First-principles data

PbTiSr2O6 [P4/mmm, #123] by PBEsol → formation energy -2.45 eV per atom
ordered Ga0.5Al0.5N [F-43m, #216] by PBEsol → formation energy -1.06 eV per atom
Co2AsSb [Cm] by LDA (remark: doubtful: it includes the strain energy of another functional's geometry) → formation energy -0.26 eV per atom
BiPt2 [P4/nmm, #129] by SevenNet-l3i5 (machine-learned potential) (remark: doubtful: it relaxed to a cell whose proportions differ from the given one's by over 8%) → formation energy -0.14 eV per atom
Ge11C [Cm, #8] by PBE → formation energy 0.21 eV per atom
sinoite (Si2N2O) by LDA (remark: doubtful: it includes the strain energy of another functional's geometry) → formation energy -1.95 eV per atom [experimental value: formation enthalpy = -887.5 kJ/mol, or -1.84 eV/atom (sinoite, 298.15 K)]
ordered Sn0.5Ge1.5SiN4 [Pm, #6] by PBEsol (remark: doubtful) → formation energy -0.43 eV per atom
CuBiO3 [R-3c] by SevenNet-l3i5 (machine-learned potential) → formation energy -0.75 eV per atom
AuNi7 [P4/mmm, #123] by SevenNet-l3i5 (machine-learned potential) → formation energy 0.06 eV per atom
ordered SnSSe0.25Te0.75 [Pm, #6] by PBE (remark: doubtful: it includes the strain energy of another functional's geometry) → formation energy -0.12 eV per atom
BiVS4 [P-6m2] by PET-OMat-S (machine-learned potential) (remark: doubtful: it includes the strain energy of another functional's geometry) → formation energy -0.18 eV per atom
Hf2SnPb3O9 [P4/mmm, #123] by PBEsol (remark: doubtful) → formation energy -2.17 eV per atom
Ta2ZrN3 [I4/mmm, #139] by optB88-vdW (remark: doubtful: it includes the strain energy of another functional's geometry) → formation energy -1.34 eV per atom
SnHfO2S [P4/mmm] by SevenNet-0 (machine-learned potential) → formation energy -1.95 eV per atom
NbHfCN [P3m1, #156] by PBEsol (remark: doubtful: it includes the strain energy of another functional's geometry) → formation energy -1.31 eV per atom
Al2Ni9Ge [P4/mmm, #123] by r2SCAN (remark: doubtful: it includes the strain energy of another functional's geometry) → formation energy -0.36 eV per atom
Sb2Ga3P5 [R3m, #160] by MACE-MPA-0 (machine-learned potential) → formation energy -0.15 eV per atom
cinnabar-phase CdTe by PBEsol → formation energy -0.30 eV per atom [experimental value: CdTe (F-43m): formation enthalpy = -102.6 kJ/mol (298 K)]
ordered Sn0.25Ge0.375Si0.375 [Pm, #6] by LDA → formation energy 0.08 eV per atom
SnPbO3 [P4mm, #99] by PBE → formation energy -1.37 eV per atom
GeSiO4 [P-3m1] by MACE-MPA-0 (machine-learned potential) → formation energy -2.30 eV per atom
Ti4MgO8 [R-3m, #166] by PBE (remark: doubtful: it includes the strain energy of another functional's geometry) → formation energy -2.86 eV per atom
ordered Pt2Ge0.5Si0.5 [P-6m2, #187] by r2SCAN → formation energy -0.32 eV per atom
ordered Ge0.5Sn0.5S0.25Te0.75 [Pmmm, #47] by PET-MAD-S 1.6 (machine-learned potential) → formation energy -0.14 eV per atom